r2SCAN+rVV10 predicts that wurtzite GaN doped with 25% Dy on the cation sites (cell and ions relaxed to zero stress, one Ga36Dy12N48 SQS cell, single ferroelectric domain) (remark: not checked against measurements) has a stress-form piezoelectric constant (e33) of 1.52 C m⁻², a stress-form piezoelectric constant (e31) of -0.61 C m⁻², a stress-form piezoelectric constant (e15) of -0.34 C m⁻² and a piezoelectric stress constant e31,f of a clamped thin film of -1.31 C m⁻².
DFT (LDA) predicts that wurtzite Al0.83Sc0.17N doped with 12.5% Gd on the cation sites (cell and ions relaxed to zero stress, one Al34Sc8Gd6N48 SQS cell, single ferroelectric domain) (remark: not checked against measurements) has a stress-form piezoelectric constant (e33) of 2.40 C m⁻², a stress-form piezoelectric constant (e31) of -0.77 C m⁻², a stress-form piezoelectric constant (e15) of -0.34 C m⁻² and a piezoelectric stress constant e31,f of a clamped thin film of -2.18 C m⁻².
DFT (PBEsol) predicts that Sb-doped polar orthorhombic Hf0.5Zr0.5O2 (Pca2₁) with Sb on 18.8% of cation sites and charge-compensating vacancies on 4.69% of O sites (fully relaxed, one Hf13Zr13Sb6O61 special quasirandom structure (SQS), single-domain, x_1 along the long axis and x_3 along P, with P referenced to fluorite) (remark: not checked against measurements) has a stress-form piezoelectric constant (e33) of -1.00 C m⁻², a stress-form piezoelectric constant (e31) of -1.57 C m⁻², a stress-form piezoelectric constant (e32) of -1.29 C m⁻², a stress-form piezoelectric constant (e15) of -0.42 C m⁻² and a stress-form piezoelectric constant (e24) of 0.44 C m⁻².
DFT (LDA) predicts that wurtzite ZnO alloyed with Li and In at 16.7% and 16.7% of the cation sites, respectively (cell and ions relaxed to zero stress, one Zn32Li8In8O48 SQS cell, single ferroelectric domain) (remark: not checked against measurements; the gap is narrow, which makes responses unsure) has a stress-form piezoelectric constant (e33) of 2.13 C m⁻², a stress-form piezoelectric constant (e31) of -0.81 C m⁻², a stress-form piezoelectric constant (e15) of -0.58 C m⁻² and a piezoelectric stress constant e31,f of a clamped thin film of -2.28 C m⁻².
r2SCAN+rVV10 predicts that polar orthorhombic (Pca21) Hf0.5Zr0.5O2 with Gd on 12.5% of the cation sites, Ge on 6.25% of the cation sites and compensating vacancies on 3.12% of the O sites (stress-free, one quasi-random Hf13Zr13Gd4Ge2O62 cell, single domain, axis 1 the long one and 3 along the polarization as counted from fluorite) (remark: not checked against measurements) has a stress-form piezoelectric constant (e33) of -0.65 C m⁻², a stress-form piezoelectric constant (e31) of -0.11 C m⁻², a stress-form piezoelectric constant (e32) of -0.69 C m⁻², a stress-form piezoelectric constant (e15) of 0.30 C m⁻² and a stress-form piezoelectric constant (e24) of 0.97 C m⁻².
DFT (r2SCAN) predicts that Sn-substituted Pca2₁ ZrO2, 6.25% of cation sites (fully relaxed, one Zr30Sn2O64 special quasirandom structure (SQS), single-domain, x_1 along the long axis and x_3 along P, with P referenced to fluorite) (remark: not checked against measurements) has a stress-form piezoelectric constant (e33) of -2.02 C m⁻², a stress-form piezoelectric constant (e31) of -2.94 C m⁻², a stress-form piezoelectric constant (e32) of -2.27 C m⁻², a stress-form piezoelectric constant (e15) of -0.44 C m⁻² and a stress-form piezoelectric constant (e24) of 0.61 C m⁻².
DFT (PBEsol) gives wurtzite GaN doped with 12.5% Sc on the cation sites (cell and ions relaxed to zero stress, one Ga42Sc6N48 SQS cell, single ferroelectric domain) (remark: not checked against measurements) a stress-form piezoelectric constant (e33) of 1.04 C m⁻², a stress-form piezoelectric constant (e31) of -0.47 C m⁻², a stress-form piezoelectric constant (e15) of -0.28 C m⁻² and a piezoelectric stress constant e31,f of a clamped thin film of -0.82 C m⁻².
r2SCAN+rVV10 predicts that polar Pca2₁ ZrO2 with anion-site N at 3.12% and charge-compensating O vacancies at 1.56% of the O sites (monodomain (111) epilayer, biaxial strain ε_∥ = 0%, Zr32O61N2 cell, longest lattice axis as 1, direction of P from the fluorite parent as 3) (remark: not checked against measurements) has a stress-form piezoelectric constant (e33) of -1.30 C m⁻², a stress-form piezoelectric constant (e31) of -1.34 C m⁻², a stress-form piezoelectric constant (e32) of -1.64 C m⁻², a stress-form piezoelectric constant (e15) of -0.18 C m⁻² and a stress-form piezoelectric constant (e24) of 0.70 C m⁻².
DFT (PBEsol) gives Y-doped polar orthorhombic Hf0.5Zr0.5O2 (Pca2₁) with Y on 6.25% of cation sites and charge-compensating vacancies on 1.56% of O sites ((001) thin film under +1% epitaxial strain, equal biaxial, one Hf15Zr15Y2O63 SQS supercell, single-domain, Cartesian 1 along the longest lattice vector of the polar cell, 3 along +P with fluorite as the zero of polarization) (remark: not checked against measurements) a stress-form piezoelectric constant (e33) of -1.59 C m⁻², a stress-form piezoelectric constant (e31) of -1.77 C m⁻², a stress-form piezoelectric constant (e32) of -1.56 C m⁻², a stress-form piezoelectric constant (e15) of -0.33 C m⁻² and a stress-form piezoelectric constant (e24) of 0.61 C m⁻².
DFT (r2SCAN) predicts that Y-doped polar orthorhombic HfO2 (Pca2₁) with Y on 12.5% of cation sites and charge-compensating vacancies on 3.12% of O sites ((001) thin film under 0% epitaxial strain, equal biaxial, one Hf28Y4O62 SQS supercell, single-domain, Cartesian 1 along the longest lattice vector of the polar cell, 3 along +P with fluorite as the zero of polarization) (remark: not checked against measurements) has a stress-form piezoelectric constant (e33) of -0.77 C m⁻², a stress-form piezoelectric constant (e31) of -0.76 C m⁻², a stress-form piezoelectric constant (e32) of -1.06 C m⁻², a stress-form piezoelectric constant (e15) of 0.02 C m⁻² and a stress-form piezoelectric constant (e24) of 0.60 C m⁻².
DFT (PBEsol) predicts that Sb-doped polar orthorhombic ZrO2 (Pca2₁) with Sb on 18.8% of cation sites and charge-compensating vacancies on 4.69% of O sites (fully relaxed, one Zr26Sb6O61 special quasirandom structure (SQS), single-domain, x_1 along the long axis and x_3 along P, with P referenced to fluorite) (remark: not checked against measurements) has a stress-form piezoelectric constant (e33) of -0.95 C m⁻², a stress-form piezoelectric constant (e31) of -1.49 C m⁻², a stress-form piezoelectric constant (e32) of -1.32 C m⁻², a stress-form piezoelectric constant (e15) of -0.39 C m⁻² and a stress-form piezoelectric constant (e24) of 0.49 C m⁻².
r2SCAN+rVV10 predicts that Sr-doped polar orthorhombic Hf0.5Zr0.5O2 (Pca2₁) with Sr on 3.12% of cation sites and charge-compensating vacancies on 1.56% of O sites ((111) thin film under -2% epitaxial strain, equal biaxial, one Zr16Hf15SrO63 SQS supercell, single-domain, Cartesian 1 along the longest lattice vector of the polar cell, 3 along +P with fluorite as the zero of polarization) (remark: not checked against measurements) has a stress-form piezoelectric constant (e33) of -2.05 C m⁻², a stress-form piezoelectric constant (e31) of -1.19 C m⁻², a stress-form piezoelectric constant (e32) of -1.94 C m⁻², a stress-form piezoelectric constant (e15) of -0.15 C m⁻² and a stress-form piezoelectric constant (e24) of 0.65 C m⁻².
DFT (LDA) gives wurtzite Al0.75Sc0.25N doped with 8.33% Y on the cation sites ((0001)-oriented film at +3% biaxial strain, single Al32Sc12Y4N48 special quasirandom structure, monodomain) (remark: not checked against measurements) a stress-form piezoelectric constant (e33) of 3.73 C m⁻², a stress-form piezoelectric constant (e31) of -0.81 C m⁻², a stress-form piezoelectric constant (e15) of -0.14 C m⁻² and a piezoelectric stress constant e31,f of a clamped thin film of -4.33 C m⁻².
r2SCAN+rVV10 predicts that wurtzite Al0.67Sc0.33N with In on 16.7% of the cation sites (stress-free, one quasi-random Al24Sc16In8N48 cell, single domain) (remark: not checked against measurements) has a stress-form piezoelectric constant (e33) of 2.27 C m⁻², a stress-form piezoelectric constant (e31) of -0.70 C m⁻², a stress-form piezoelectric constant (e15) of -0.28 C m⁻² and a piezoelectric stress constant e31,f of a clamped thin film of -2.09 C m⁻².
DFT (LDA) gives wurtzite GaN with Y on 4.17% of the cation sites (stress-free, one quasi-random Ga46Y2N48 cell, single domain) (remark: not checked against measurements) a stress-form piezoelectric constant (e33) of 0.94 C m⁻², a stress-form piezoelectric constant (e31) of -0.50 C m⁻², a stress-form piezoelectric constant (e15) of -0.34 C m⁻² and a piezoelectric stress constant e31,f of a clamped thin film of -0.77 C m⁻².
DFT (PBEsol) gives wurtzite AlN alloyed with Ca and Hf at 4.17% and 4.17% of the cation sites, respectively (cell and ions relaxed to zero stress, one Al44Ca2Hf2N48 SQS cell, single ferroelectric domain) (remark: not checked against measurements) a stress-form piezoelectric constant (e33) of 1.80 C m⁻², a stress-form piezoelectric constant (e31) of -0.66 C m⁻², a stress-form piezoelectric constant (e15) of -0.35 C m⁻² and a piezoelectric stress constant e31,f of a clamped thin film of -1.35 C m⁻².
DFT (r2SCAN) predicts that wurtzite-type Al0.75Sc0.25N containing Zr at 6.25% of cation sites and charge-balancing cation vacancies at 2.08% of cation sites ((0001)-oriented film at -1% biaxial strain, single Al32Sc12Zr3N48 special quasirandom structure, monodomain) (remark: not checked against measurements) has a stress-form piezoelectric constant (e33) of 2.45 C m⁻², a stress-form piezoelectric constant (e31) of -0.68 C m⁻², a stress-form piezoelectric constant (e15) of -0.27 C m⁻² and a piezoelectric stress constant e31,f of a clamped thin film of -2.01 C m⁻².
DFT (r2SCAN) gives HfO2:Si in the polar orthorhombic phase at 6.25% cation substitution, the dopants filling adjacent (010) cation planes in turn (stress-free Hf30Si2O64 cell, monodomain, 1 = long axis, 3 = polarization direction with fluorite as the nonpolar reference) (remark: not checked against measurements; the polar phase is strongly distorted; linear only in small strains) a stress-form piezoelectric constant (e33) of -1.26 C m⁻², a stress-form piezoelectric constant (e31) of -1.86 C m⁻², a stress-form piezoelectric constant (e32) of -0.76 C m⁻², a stress-form piezoelectric constant (e15) of -0.20 C m⁻² and a stress-form piezoelectric constant (e24) of 1.04 C m⁻².
r2SCAN+rVV10 predicts that polar orthorhombic (Pca21) ZrO2 with Ba on 3.12% of the cation sites and compensating vacancies on 1.56% of the O sites ((111) film at -3% biaxial strain, one quasi-random Zr31BaO63 cell, single domain, axis 1 the long one and 3 along the polarization as counted from fluorite) (remark: not checked against measurements) has a stress-form piezoelectric constant (e33) of -2.89 C m⁻², a stress-form piezoelectric constant (e31) of -1.28 C m⁻², a stress-form piezoelectric constant (e32) of -2.57 C m⁻², a stress-form piezoelectric constant (e15) of -0.15 C m⁻² and a stress-form piezoelectric constant (e24) of 0.71 C m⁻².
DFT (LDA) predicts that polar orthorhombic (Pca21) Hf0.5Zr0.5O2 with Al on 3.12% of the cation sites, Sc on 3.12% of the cation sites and compensating vacancies on 1.56% of the O sites (stress-free, one quasi-random Hf15Zr15AlScO63 cell, single domain, axis 1 the long one and 3 along the polarization as counted from fluorite) (remark: not checked against measurements) has a stress-form piezoelectric constant (e33) of -1.56 C m⁻², a stress-form piezoelectric constant (e31) of -1.25 C m⁻², a stress-form piezoelectric constant (e32) of -1.52 C m⁻², a stress-form piezoelectric constant (e15) of -0.13 C m⁻² and a stress-form piezoelectric constant (e24) of 0.79 C m⁻².
hybrid DFT (HSE06) gives polar orthorhombic (Pca21) Hf0.5Zr0.5O2 with Sc on 6.25% of the cation sites, compensating vacancies on 1.56% of the O sites and uncompensated vacancies on 3.12% of the O sites (stress-free, one quasi-random Hf15Zr15Sc2O61 cell, single domain, axis 1 the long one and 3 along the polarization as counted from fluorite) (remark: not checked against measurements) a stress-form piezoelectric constant (e33) of -1.41 C m⁻², a stress-form piezoelectric constant (e31) of -1.57 C m⁻², a stress-form piezoelectric constant (e32) of -1.37 C m⁻², a stress-form piezoelectric constant (e15) of -0.26 C m⁻² and a stress-form piezoelectric constant (e24) of 0.54 C m⁻².
DFT (r2SCAN) predicts that wurtzite GaN with Mg on 12.5% of the cation sites and Si on 12.5% of the cation sites (stress-free, one quasi-random Ga36Mg6Si6N48 cell, single domain) (remark: not checked against measurements) has a stress-form piezoelectric constant (e33) of 0.81 C m⁻², a stress-form piezoelectric constant (e31) of -0.41 C m⁻², a stress-form piezoelectric constant (e15) of -0.28 C m⁻² and a piezoelectric stress constant e31,f of a clamped thin film of -0.62 C m⁻².
hybrid DFT (HSE06) predicts that charge-compensated Gd/Ce co-doped polar orthorhombic HfO2 (Pca2_1) with Gd on 6.25% and Ce on 3.12% of cation sites and vacancies on 1.56% of O sites (fully relaxed, one Hf29Gd2CeO63 special quasirandom structure (SQS), single-domain, x_1 along the long axis and x_3 along P, with P referenced to fluorite) (remark: not checked against measurements) has a stress-form piezoelectric constant (e33) of -1.22 C m⁻², a stress-form piezoelectric constant (e31) of -1.60 C m⁻², a stress-form piezoelectric constant (e32) of -1.36 C m⁻², a stress-form piezoelectric constant (e15) of -0.23 C m⁻² and a stress-form piezoelectric constant (e24) of 0.53 C m⁻².
DFT (LDA) predicts that w-ZnO containing uncompensated V_O at 2.08% of the O sites (monodomain state, Zn48O47 cell at its equilibrium lattice parameters) (remark: not checked against measurements) has a stress-form piezoelectric constant (e33) of 1.25 C m⁻², a stress-form piezoelectric constant (e31) of -0.65 C m⁻², a stress-form piezoelectric constant (e15) of -0.50 C m⁻² and a piezoelectric stress constant e31,f of a clamped thin film of -1.28 C m⁻².